An O atom (bonded to 1 In, 1 Ga and 2 Zn; 3.42 Å from the defect) at an O vacancy holding one H (charge -1; as H on metal; the missing O was bonded to 2 Ga and 1 Zn; nearest metals Ga at 1.8 Å, Zn at 2.0 Å, Ga at 2.4 Å, Zn at 2.5 Å and Zn at 3.1 Å) in amorphous In-Ga-Zn oxide (In:Ga:Zn = 1:3:6) was studied in DFT-r2SCAN (remark: such values missed their lab check; a learned potential made the glass; it may ionize in a larger cell; metals trap two of the electrons, and in HSE06 such forms are almost never as stable as charge +1), where its quadrupole coupling C_Q of ¹⁷O equals -2.48 MHz and its field-gradient asymmetry η equals 0.70.
Within ωB97M-V/SMD//B3LYP-D4, the aqueous Ge(OH)₃-OGe(OH)₃ + H₂PO₄⁻ reaction (Ge–O cleavage, GeO₂ cluster model) (with 3 extra explicit water molecules and 1 M etchant, via an associative route) (remark: this method missed its lab check) is found to have a gas-phase electronic part of the Gibbs energy barrier at 25 °C of 51.2 kJ/mol, a continuum solvation part of the Gibbs energy barrier at 25 °C of -14.0 kJ/mol, a zero-point part of the Gibbs energy barrier at 25 °C of -5.5 kJ/mol, a thermal enthalpy part of the Gibbs energy barrier at 25 °C of -3.0 kJ/mol and an entropic (-TΔS) part of the Gibbs energy barrier at 25 °C of 7.6 kJ/mol.
gaseous MoCp(CO)3⁺ (singlet, cation of: tricarbonyl(cyclopentadienyl)molybdenum) was studied in ωB97X-D3(BJ), where its zero-point energy equals 3.022 eV.
Within rev-vdW-DF2, the elementary step CNH₂* → NH₂* + C* on the Si termination of MnP-type RhSi(011) in the b < a < c cell setting is found to have a C-N distance in the transition state (breaking bond) of 2.13 Å, a magnitude of the transition state's imaginary frequency (rigid slab) of 232 cm-1, a net Bader charge on the adsorbate in the transition state of -1.68 e and a zero-point correction to the forward barrier of -0.10 eV.
the reaction 2 RuH2(PF3)4(g) + 3 SiHCl3(g) + H2(g) → Ru2Si3(s) + 8 PF3(g) + 9 HCl(g) was studied in r2SCAN+rVV10//rev-vdW-DF2 (remark: this method missed its lab check, putting depositions too far uphill), where its electronic reaction energy equals 10.31 eV, its reaction free energy with each gas at 1 bar (200 °C) equals 2.00 eV, its reaction free energy with each gas at 1 bar (300 °C) equals 0.40 eV and its reaction free energy with each gas at 1 bar (400 °C) equals -1.17 eV.
Within LAK + Boltzmann transport with a constant mean free path, HfCuGe₂ [P4/nmm] (at the r2SCAN equilibrium geometry) (remark: not checked against measurements) is found to have a transverse orbital magnetoresistance Δρ/ρ (averaged over three axes, with field times mean free path at 100 T nm) of 2.0 %, a transverse orbital magnetoresistance Δρ/ρ (averaged over three axes, with field times mean free path at 1000 T nm) of 57 %, a longitudinal orbital magnetoresistance Δρ/ρ (averaged over three axes, with field times mean free path at 100 T nm) of 1.3 % and a longitudinal orbital magnetoresistance Δρ/ρ (averaged over three axes, with field times mean free path at 1000 T nm) of 30 %.
a 5-layer stack of BN in Ab Bc Ca Bc Ab stacking (sites lettered from the bottom, anions in capitals) was studied in rev-vdW-DF2 (remark: not checked against measurements), where its mean electrostatic potential at layer 2's atoms minus layer 1's (from the bottom) equals 163.0 mV, its mean electrostatic potential at layer 3's atoms minus layer 2's (from the bottom) equals 137.1 mV, its mean electrostatic potential at layer 4's atoms minus layer 3's (from the bottom) equals -137.1 mV and its mean electrostatic potential at layer 5's atoms minus layer 4's (from the bottom) equals -163.0 mV.
Within r2SCAN+rVV10 on rescaled rev-vdW-DF2 geometries, Ag in place of one Ir atom in the top plane of the Ir(100) surface (remark: the same calculation in rev-vdW-DF2 missed its lab check on pure metals; the real surface reconstructs, unlike this one) is found to have a substitution energy (Ag taken from solid Ag, Ir returned to solid Ir) of -0.17 eV and a segregation energy (from the like site 3.8 Å deep, negative if this site is favored) of -1.59 eV.
Within DFT-r2SCAN, (111) cleavage through a layer of substitutional S on Al sites in aluminum [Fm-3m] (1 S per 4 primitive in-plane unit cells (planar density 3.63 × 10¹⁴ cm⁻²), electrically neutral cell, fracture plane between layers 2.30 Å apart, S inside the crystal before fracture) is found to have a Bader charge of S of -1.83 e, a shortest S-Al distance of 2.294 Å and an expansion normal to the sheet of 0.24 Å.
The reaction Al-O + H2O → Al-OH + H-O of one molecule with one Al-O bond in a-Zr₂Al₂O₇ (one site chosen for a low-lying TS, bond length 1.75 Å, attacked Al neighbors: 4 O, leaving O neighbors: 2 Al + 1 Zr, angles to the bond: 108°, 112°) was studied in rev-vdW-DF2 on r2SCAN+rVV10 geometries (remark: the same calculation in r2SCAN+rVV10 missed its lab check on reaction energies; a learned potential made the glass; other bonds change too; the search is unsure in glasses with a metal; the molecule falls apart with no barrier; the attacked bond doesn't fully break), where its reaction energy (from the free gas and the empty glass, negative if favourable) equals -0.18 eV.
Within CCSD(T)//ωB97X-D3(BJ), the gas-phase dissociative electron attachment e⁻ + SiI(OMe) → SiI⁻ + OCH3 (remark: not checked against measurements) is found to have a thermochemical threshold energy at 0 K of 3.16 eV.
Within RPBE//rev-vdW-DF2, CH₂OH* dissociation to CHOH* + H* at the (10-11) surface of ruthenium (remark: not checked against measurements) is found to have a reaction energy (each species adsorbed separately) of -0.31 eV.
Si₂H₆* → 2 SiH₃* on Si-terminated NbSi₂(10-12) was studied in rev-vdW-DF2 (remark: not checked against measurements), where its reaction energy (each species adsorbed separately) equals -0.96 eV.
The reaction [C2H3O2]* + Ru(tmm)(CO)3 → [C2H3O2]Ru(tmm)(CO)2* + CO (Ru(tmm)(CO)3 = tricarbonyl(trimethylenemethane)ruthenium) at a full inhibitor layer of acetic acid (bound by AcOH + OH* → C2H3O2* + H2O; 4.1 per nm²) on amorphous TiO₂ surface with an OH density of 4.1 nm⁻² (1.46 nm² supercell, gas pressure 10 Pa) was studied in transition-state theory on r2SCAN+rVV10 (remark: not checked against measurements; an unconfirmed saddle; one patch of a glass that a learned potential made; with estimated vibrations), where its log10 of the prefactor of the reaction from the adsorbed state in s⁻¹ (250 °C) equals 12.7 and its log10 of the rate constant of the reaction from the adsorbed state in s⁻¹ (250 °C) equals -5.8.
Within harmonic transition-state theory on r2SCAN+rVV10//rev-vdW-DF2, the reaction Ti(C2H5)(CH3)Cl2* → Ti(CH3)Cl2* + C2H5* on Al-terminated Al3Ti(110) (remark: the same calculation in rev-vdW-DF2 missed its lab check on barriers) is found to have a log10 of the forward rate constant in s⁻¹ (200 °C) of 8.0, a log10 of the forward rate constant in s⁻¹ (300 °C) of 9.1 and a log10 of the forward rate constant in s⁻¹ (400 °C) of 9.8.
Sr on Hf's site next to interstitial H in monoclinic HfO2 [P21/c] (net spin 0 μB at charge +1 and 1 μB at charge 0) was studied in HISS (remark: one charge is never the lowest (negative U); the host also self-traps holes; such values missed their lab check), where its vertical photoionization energy (hole release from charge +1) equals 6.27 eV.
Within r2SCAN ΔSCF on r2SCAN+rVV10 geometries, a Sn atom (bonded to 4 Cl) of gaseous tin tetrachloride (SnCl4) (molecule in isolation) is found to have a core-level Sn 3d5/2 binding-energy shift (relative to Sn bonded to 4 C in gaseous SnMe4) of 3.72 eV, an initial-state part of the Sn 3d5/2 shift (relative to Sn bonded to 4 C in gaseous SnMe4) of 3.60 eV and a final-state (screening) part of the Sn 3d5/2 shift (relative to Sn bonded to 4 C in gaseous SnMe4) of 0.12 eV.
the step c-[CH₂CH₂CH₂CH₂CH₂CH₂](ad) → c-[CH₂CH₂CH₂CH₂CH₂CH](ad) + H(ad) on the Si-terminated (112) facet of tetragonal-phase MoSi₂ was studied in rev-vdW-DF2 (remark: not checked against measurements), where its reaction energy (each species adsorbed separately) equals -0.75 eV.
Within r2SCAN+rVV10//rev-vdW-DF2, the reaction SiHI3* → SiHI2* + I* on Mo(321) (remark: the same calculation in rev-vdW-DF2 missed its lab check; it probably has a faster way to split; no saddle, as the path falls straight to the products; a reactant or product has no intact minimum; further bonds break past the saddle) is found to have an energy of the proposed path's top relative to the gas-phase reactant of -5.69 eV.
Within PBEsol + transition-state theory with r2SCAN vibrations, Hf_Si-V_Si pair in hafnium disilicide [Cmcm] (remark: the same calculation in r2SCAN missed its lab check on diffusion in compounds) is found to have a log10 of the defect's own diffusion coefficient in cm²/s at 300 °C (along a) of -16.5.
Within DFT-r2SCAN, an O atom (bonded to 1 Ga and 2 Zn; 2.77 Å from the defect) at interstitial H (charge -1; as a hydroxyl; nearest metals Ga at 2.2 Å, In at 2.5 Å, Zn at 2.6 Å, Ga at 2.7 Å and Ga at 2.8 Å) in a-InGaZnO₄ (cooling rate 3 K/ps) (remark: not checked against measurements; a learned potential made the glass; it may ionize in a larger cell; metals trap two of the electrons, and in HSE06 such forms are almost never as stable as charge +1; includes a lasting rearrangement of the glass; without the cell's charged background, about 0.2 eV higher per unit of positive charge; with the core hole its sign may differ) is found to have an initial-state O 1s binding-energy shift (relative to its element's mean in the defect-free film) of -0.33 eV and an initial-state O 1s binding-energy shift (relative to the same atom without the defect) of 0.10 eV.
Within detailed balance with unit sticking on RPBE//rev-vdW-DF2, Al(C2H5)Cl2 adsorbed on Al-terminated Al3Ta(110) (remark: the same calculation in rev-vdW-DF2 missed its lab check on binding energies) is found to have a log10 of the desorption rate constant in s⁻¹ (200 °C) of 7.0, a log10 of the desorption rate constant in s⁻¹ (300 °C) of 8.8 and a log10 of the desorption rate constant in s⁻¹ (400 °C) of 10.1.
Within transition-state theory on r2SCAN+rVV10, the reaction O-H* + Mo(C6H6)2 → O-Mo(C6H6)(C6H6·H)* at a full inhibitor layer of bis(dimethylamino)dimethylsilane (bound by SiMe2(NMe2)2 + H* → SiC4H12N* + C2H7N; 2.1 per nm²) on amorphous SiO₂ surface with an OH density of 4.1 nm⁻² (1.45 nm² supercell, gas pressure 10 Pa) (remark: not checked against measurements; a structure isn't fully relaxed; one patch of a glass that a learned potential made; the product can fall back, so it assumes a further step that takes 1 s; the slab has a lower form; with estimated vibrations) is found to have a log10 of the net rate per site in s⁻¹, ignoring competing reactions (150 °C) of -26.9, a log10 of the net rate per site in s⁻¹, ignoring competing reactions (250 °C) of -24.5 and a log10 of the net rate per site in s⁻¹, ignoring competing reactions (350 °C) of -22.8.
Within DFT-HSE06, the Si_Hf–Hᵢ pair in ordered Hf₀.₅Zr₀.₅O₂ [Pc] (ordered alloy, ground-state structure in each charge state) (remark: not checked against measurements) is found to have a relaxation volume (charge +1, Fermi level at the valence band top) of -1.1 Å³, a relaxation volume (charge +1, Fermi level at the conduction band bottom) of 0.7 Å³, a slope of the formation energy with tensile biaxial strain in the (001) plane (charge +1, Fermi level at the valence band top) of 3 meV/% and a slope of the formation energy with tensile strain under uniaxial stress along [100] (charge +1, Fermi level at the valence band top) of -113 meV/%.